| compound | space group | system | theory | remark | result |
|---|---|---|---|---|---|
| Hf2Sn2S7Se | Pm | neutral S vacancy (site 7 of 7), 24-atom cell | PBEsol | doubtful | total spin moment per cell 0.222 μ_B; largest local magnetic moment (spin contribution) 0.074 μ_B |
| VTiHf2O8 | Pmmm | neutral Ti on the Hf site (site 2 of 2), supercell of 36 atoms | r2SCAN | - | total spin moment per cell 3 μ_B; largest local magnetic moment (spin contribution) 0.918 μ_B |
| PtNiLa2O6 | C2/m | Al incorporated on the Ni sublattice, 1 out of 4 | PBEsol | not the ground state | total spin moment per cell 5 μ_B; largest local magnetic moment (spin contribution) 1.306 μ_B |
| WO3 | Pbcn | Ru incorporated on the W sublattice, 1 out of 8 | LDA | doubtful: the moment doesn't fit the electron count, so bands are partly filled on this k-mesh | total spin moment per cell 1.557 μ_B; largest local magnetic moment (spin contribution) 0.747 μ_B |
| ScYN2 | C2 | neutral Sc vacancy (site 3 of 3), supercell of 36 atoms | r2SCAN | doubtful: the moment doesn't fit the electron count, so bands are partly filled on this k-mesh | total spin moment per cell 1.889 μ_B; largest local magnetic moment (spin contribution) 0.356 μ_B |
| Cs6OTe2 | Fm-3m | As incorporated on the Te sublattice, As doping level: 12.5% | PBEsol | - | total spin moment per cell 1 μ_B; largest local magnetic moment (spin contribution) 0.752 μ_B |
| ZnV2O6 | Amm2 | neutral Zn-on-V antisite (7-fold site), 36-atom cell | r2SCAN | doubtful: the moment doesn't fit the electron count, so bands are partly filled on this k-mesh | total spin moment per cell 2.78 μ_B; largest local magnetic moment (spin contribution) 1.527 μ_B |
| AgAlTe2 | I-42d | Fe substituting for Al, 10% Fe | r2SCAN | - | total spin moment per cell 5 μ_B; largest local magnetic moment (spin contribution) 3.635 μ_B |
| tetragonal MnN | - | vanadium incorporated on the Mn sublattice, 1 out of 16 | HSE06 | doubtful | total spin moment per cell 2.107 μ_B |
| InCdPS | R3m | Au incorporated on the Cd sublattice, 1 out of 7 | LDA | doubtful | total spin moment per cell 0.105 μ_B; largest local magnetic moment (spin contribution) 0.019 μ_B |
| AlSc4YN6 | Pm | neutral Sc vacancy (site 2 of 4), supercell of 24 atoms | mTASK | doubtful: the moment doesn't fit the electron count, so bands are partly filled on this k-mesh | total spin moment per cell 2.463 μ_B; largest local magnetic moment (spin contribution) 0.399 μ_B |
| SiO2 | Ibam | Zn incorporated on the Si sublattice (site 2 of 2), 1 out of 12 | r2SCAN+rVV10 | - | total spin moment per cell 2 μ_B; largest local magnetic moment (spin contribution) 0.426 μ_B |